{"compound": "La3NiN3", "space_group": "P4/mmm", "method": "vdW-DF-C09", "volume per atom [A^3/atom]": 17}